Calculated properties

nitrogen substituting for oxygen in amorphous gallium zinc oxide with Ga:Zn = 5:1, at the oxygen site whose three bonds to gallium measured 1.83, 1.86 and 1.93 Å before defect formation; HISS (remark: a learned potential made the glass; not checked against measurements, and a related check on crystals missed; a single hole may be bound too weakly; one site in one model; includes a lasting rearrangement of the glass); effective electron correlation energy (U): 0.71 eV
near-interface V_O in a SiO2/Si3N4 stack, 4.1 Å from interface 2 in a-SiO2, coordinated by 2 Si; r2SCAN meta-GGA (remark: one site in one model; not converged with the cell's size; the same calculation in HSE06 missed its lab check); U_eff (q = +1): 0.70 eV; U_eff (q = 0): -0.24 eV
peroxide defect formed by hole self-trapping (charge state +2) in low-density a-InGaZnO4 (5.53 g/cm³), residing within a few Å of an O atom with states at the top of the valence band, original first shell: 1 Ga at 1.83 Å, 2 Zn at 1.90 and 1.91 Å; r2SCAN meta-GGA (remark: a learned potential made the glass; not checked against measurements, and a related check on crystals missed; a single hole may be bound too weakly; one site in one model; the holes would rather be in the valence band); effective electron correlation energy (U): 0.56 eV
N occupying the oxygen site in amorphous 3:1:1 In-Ga-Zn oxide, on a host O site, original nearest neighbours Ga (1.85 Å), Ga (1.95 Å) and In (2.16 Å); r2SCAN meta-GGA (remark: a learned potential made the glass; not checked against measurements, and a related check on crystals missed; a single hole may be bound too weakly; one site in one model; in a larger cell the conduction band may take its electrons); effective electron correlation energy (U): 0.41 eV
interstitial O near the interface of amorphous HfO2 on amorphous InGaZnO4, 3.9 Å into the amorphous HfO2 from interface 1, bonded to 3 Hf + 1 O at charge +2, bonded to 3 Hf at charge -2; HSE06 hybrid DFT (remark: one site in one model; not converged with the cell's size; this method missed its lab check); U_eff (q = +1): 0.78 eV; U_eff (q = 0): 0.86 eV
interstitial O2 molecule in a-GaZnO with Ga:Zn = 1:5, adjacent to a void, where the charge 0 state is a triplet O2 molecule with one O bound to Zn (2.46 Å) and one bound to no metal; HISS (remark: a learned potential made the glass; not checked against measurements, and a related check on crystals missed; one site in one model; includes a lasting rearrangement of the glass); effective electron correlation energy (U): 0.65 eV
holes self-trapped as a peroxide in the +2 charge state in amorphous indium gallium oxide (In:Ga atomic ratio 1:1), on atoms within a few Å of an O site at the VBM, initially bonded to Ga (1.82 Å), Ga (1.88 Å) and In (2.26 Å); r2SCAN meta-GGA (remark: a learned potential made the glass; not checked against measurements, and a related check on crystals missed; a single hole may be bound too weakly; one site in one model); effective electron correlation energy (U): -0.13 eV
an O vacancy near the interface of amorphous HfO2 on monolayer WS2, 3.2 Å into the amorphous HfO2 from interface 1, at a site bonded to 3 Hf; TASK (remark: one site in one model; a lower structure may be missing; the same calculation in HSE06 missed its lab check); U_eff (q = +1): 1.14 eV